DFT results

According to PBEsol, tetragonal CaO6PbTi2 [P4/mmm, tetragonal] (under 4.5 GPa) has a relative volume change of -2.233 %.

According to PBEsol, tetragonal ordered W0.5Mo0.5O3 [P4/mmm, tetragonal] (under 10 GPa) has a relative volume change of -3.880 %.

At the PBEsol level, IrAg2CuAl2 [P-4m2] (at 16 GPa) shows a relative volume change of -10.22 %.

According to PBEsol, defect chalcopyrite In2Te4Zn (under 1.5 GPa) has a relative volume change of -4.406 %.

According to r2SCAN, tetragonal ordered Zr0.5Ti0.5O2 [P-4m2, tetragonal] (under 20 GPa) has a relative volume change of -8.427 %.

At the PBE+D3(BJ) level, CdI2-type HfSe2 (under 2 GPa) shows a relative volume change of -4.811 %.

According to rev-vdW-DF2, trigonal Al3AsB2N6 [P3m1, trigonal] (under 6 GPa) has a relative volume change of -3.397 %.

According to PBE, trigonal ordered GaP0.25As0.75 [P3m1, trigonal] (under 3 GPa) has a relative volume change of -4.140 %.

According to PBEsol, tetragonal LaMgO4Sc [I4mm, tetragonal] (under 4 GPa) has a relative volume change of -2.728 %.

At the PBE level, CoAg [R-3m] (at 6 GPa) shows a relative volume change of -4.195 %.

According to r2SCAN, hexagonal N6NbTa4V [P-6, hexagonal] (under 2.5 GPa) has a relative volume change of -0.796 %.

According to r2SCAN, hexagonal MgO3Zn2 [P63mc, hexagonal] (under 6 GPa) has a relative volume change of -3.813 %.

At the r2SCAN level, tetragonal CMo2NTi2 [I-4m2, tetragonal] (under 12 GPa) shows a relative volume change of -5.883 %.

At the PBE level, CuAuO2 [R-3m] (at 6 GPa) shows a relative volume change of -4.114 %.

According to PBEsol, CSZr2 MAX phase [P63/mmc, hexagonal] (under 7.5 GPa) has a relative volume change of -3.750 %.

According to PBEsol, tetragonal Cl6CsRbSn2 [P4/mmm, tetragonal] (under 1 GPa) has a relative volume change of -3.541 %.